## ordered GaSe0.5S0.5 (R3m, rhombohedral), 2D sheet, 3L
PBE+D3(BJ) results
mean distance to the closest neighbouring atom: 2.419 Å
out-of-plane distance between the outermost atoms: 20.42 Å
average spacing between neighboring layers: 7.839 Å

## IrAl, film, in (110) orientation,, approximately 11 Å thick, with Zr on the outermost Al sites
DFT (PBEsol) results
mean distance to the closest neighbouring atom: 2.576 Å
out-of-plane distance between the outermost atoms: 9.277 Å
nearest-neighbour distance from a substitution site to the rest of the slab: 2.631 Å

## LiGaTe2 (R3m, rhombohedral), (11-20) slab, slab thickness = 8.7 Å
DFT (PBEsol) results
mean distance to the closest neighbouring atom: 2.573 Å
height difference between the highest and lowest nuclei in the film: 7.850 Å
closest atom–atom distance: 2.465 Å

## YNbO4 (P2/c, monoclinic), (0 0 1) slab, slab thickness = 7.9 Å
r2SCAN meta-GGA results
mean distance to the closest neighbouring atom: 1.937 Å
height difference between the highest and lowest nuclei in the film: 7.255 Å
closest atom–atom distance: 1.832 Å

## MnP-type ZrTe (Pnma), (010) surface, 7.6 Å film
DFT (PBE) results
mean distance to the closest neighbouring atom: 2.826 Å
height difference between the highest and lowest nuclei in the film: 6.295 Å
closest atom–atom distance: 2.793 Å

## Sb, film, in (0001) orientation,, approximately 15 Å thick, with Ge on the outermost Sb sites
DFT (PBEsol) results
mean distance to the closest neighbouring atom: 2.848 Å
out-of-plane distance between the outermost atoms: 12.48 Å
nearest-neighbour distance from a substitution site to the rest of the slab: 2.758 Å

## Ta3Ge5Si (C2, monoclinic), (0 0 1) slab, slab thickness = 6.7 Å
DFT (PBEsol) results
mean distance to the closest neighbouring atom: 2.648 Å
height difference between the highest and lowest nuclei in the film: 4.787 Å
closest atom–atom distance: 2.538 Å

## ordered Cd0.5Hg0.5Se (P3m1, trigonal), (11-20) slab, slab thickness = 8.8 Å
DFT (PBE) results
mean distance to the closest neighbouring atom: 2.635 Å
height difference between the highest and lowest nuclei in the film: 7.011 Å
closest atom–atom distance: 2.603 Å

## NbMoSe4 (Pmmn), sheet, 1 layer
PBE+D3(BJ) results
mean distance to the closest neighbouring atom: 2.553 Å
out-of-plane distance between the outermost atoms: 3.387 Å
unit cell dimension a: 3.365 Å
cell parameter along the b axis: 5.828 Å

## TiTaAlC (P-3m1, trigonal), (10-10) slab, slab thickness = 13.3 Å
DFT (PBE) results
mean distance to the closest neighbouring atom: 2.295 Å
height difference between the highest and lowest nuclei in the film: 12.01 Å
closest atom–atom distance: 2.040 Å

## CuO (P42/mmc), (101) surface, 5.0 Å film
DFT (PBEsol) results
mean distance to the closest neighbouring atom: 1.837 Å
height difference between the highest and lowest nuclei in the film: 3.484 Å
closest atom–atom distance: 1.812 Å

## In2GaSe2S, sheet
DFT (PBEsol) results
mean distance to the closest neighbouring atom: 2.492 Å
out-of-plane distance between the outermost atoms: 5.299 Å
unit cell dimension a: 3.850 Å
cell parameter along the b axis: 20.04 Å
mean interatomic distance between indium and its 4 nearest neighbouring atoms: 2.601 Å
mean interatomic distance between gallium and its 4 nearest neighbouring atoms: 2.509 Å

## HfSn3Te6S2, 2D sheet
r2SCAN meta-GGA results
mean distance to the closest neighbouring atom: 2.757 Å
out-of-plane distance between the outermost atoms: 3.840 Å
unit cell dimension a: 3.920 Å
cell parameter along the b axis: 14.08 Å
mean interatomic distance between sulfur and its 3 nearest neighbouring atoms: 2.630 Å
mean interatomic distance between tellurium and its 3 nearest neighbouring atoms: 2.936 Å

## TiTaGe2Si2 (C2, monoclinic), (1 0 0) slab, slab thickness = 4.3 Å
DFT (PBE) results
mean distance to the closest neighbouring atom: 2.603 Å
height difference between the highest and lowest nuclei in the film: 3.182 Å
closest atom–atom distance: 2.565 Å

## InAs, (110) film, about 13 Å thick, with N for the outermost As
DFT (PBEsol) results
mean distance to the closest neighbouring atom: 2.395 Å
out-of-plane distance between the outermost atoms: 9.451 Å
nearest-neighbour distance from a substitution site to the rest of the slab: 2.119 Å

## Hf5ZrN6 (C2/m), (100) surface, 20.3 Å film
r2SCAN meta-GGA results
mean distance to the closest neighbouring atom: 2.214 Å
height difference between the highest and lowest nuclei in the film: 18.31 Å
closest atom–atom distance: 2.100 Å

## HfTi2 (C2/m, monoclinic), (0 1 0) slab, slab thickness = 9.2 Å
DFT (PBE) results
mean distance to the closest neighbouring atom: 2.814 Å
height difference between the highest and lowest nuclei in the film: 7.453 Å
closest atom–atom distance: 2.717 Å

## rock-salt PbSe (Fm-3m, cubic), (1 1 0) slab, slab thickness = 17.4 Å
DFT-LDA results
mean distance to the closest neighbouring atom: 2.880 Å
height difference between the highest and lowest nuclei in the film: 14.86 Å
closest atom–atom distance: 2.844 Å

## L12 Ni3Fe, (1 1 1) slab, slab thickness = 6.0 Å
DFT (PBEsol) results
mean distance to the closest neighbouring atom: 2.435 Å
height difference between the highest and lowest nuclei in the film: 3.987 Å
closest atom–atom distance: 2.429 Å

## B1 ScN, (1 1 0) slab, slab thickness = 11.1 Å
DFT (PBEsol) results
mean distance to the closest neighbouring atom: 2.157 Å
height difference between the highest and lowest nuclei in the film: 9.292 Å
closest atom–atom distance: 2.103 Å

## AlAs, (1 1 0) slab, slab thickness = 14.2 Å
DFT (PBE) results
mean distance to the closest neighbouring atom: 2.466 Å
height difference between the highest and lowest nuclei in the film: 12.61 Å
closest atom–atom distance: 2.444 Å

## ordered Mg0.6Zn0.4O (C2/m, monoclinic), (1 0 0) slab, slab thickness = 13.0 Å
DFT (PBEsol) results
mean distance to the closest neighbouring atom: 2.016 Å
height difference between the highest and lowest nuclei in the film: 12.06 Å
closest atom–atom distance: 1.865 Å

## ordered In0.5Ga0.5S (R3m, rhombohedral), 2D sheet, 3L
PBE+D3(BJ) results
mean distance to the closest neighbouring atom: 2.446 Å
out-of-plane distance between the outermost atoms: 20.74 Å
average spacing between neighboring layers: 7.898 Å

## ordered Hf0.5Ti0.5O2 (P2/c, monoclinic), (0 0 1) slab, slab thickness = 5.1 Å
DFT (PBE) results
mean distance to the closest neighbouring atom: 1.865 Å
height difference between the highest and lowest nuclei in the film: 4.206 Å
closest atom–atom distance: 1.789 Å

## CaCo2P2 (I4/mmm), (100) surface, 7.6 Å film
DFT (PBEsol) results
mean distance to the closest neighbouring atom: 2.264 Å
height difference between the highest and lowest nuclei in the film: 6.243 Å
closest atom–atom distance: 2.090 Å

## α-Fe, (0 0 1) slab, slab thickness = 12.6 Å
DFT (PBEsol) results
mean distance to the closest neighbouring atom: 2.404 Å
height difference between the highest and lowest nuclei in the film: 11.12 Å
closest atom–atom distance: 2.398 Å

## AuNiPdSn (P3m1, trigonal), (11-20) slab, slab thickness = 6.0 Å
DFT (PBEsol) results
mean distance to the closest neighbouring atom: 2.505 Å
height difference between the highest and lowest nuclei in the film: 4.477 Å
closest atom–atom distance: 2.443 Å

## TaSiC2 (P63mc), (10-10) surface, 8.3 Å film
DFT (PBEsol) results
mean distance to the closest neighbouring atom: 1.923 Å
height difference between the highest and lowest nuclei in the film: 7.015 Å
closest atom–atom distance: 1.840 Å

## YTaO4 (I-4m2), (100) surface, 4.0 Å film
DFT (PBE) results
mean distance to the closest neighbouring atom: 1.968 Å
height difference between the highest and lowest nuclei in the film: 3.104 Å
closest atom–atom distance: 1.835 Å

## LaPtIn (P-62m, hexagonal), (10-10) slab, slab thickness = 6.7 Å
DFT (PBE) results
mean distance to the closest neighbouring atom: 2.892 Å
height difference between the highest and lowest nuclei in the film: 5.162 Å
closest atom–atom distance: 2.765 Å

## t-ZrO2, (1 0 0) slab, slab thickness = 12.7 Å
DFT (PBE) results
mean distance to the closest neighbouring atom: 2.064 Å
height difference between the highest and lowest nuclei in the film: 11.17 Å
closest atom–atom distance: 2.028 Å

## Sr2HfZrO6 (I4/m), (100) surface, 8.7 Å film
DFT (PBE) results
mean distance to the closest neighbouring atom: 2.125 Å
height difference between the highest and lowest nuclei in the film: 7.763 Å
closest atom–atom distance: 1.935 Å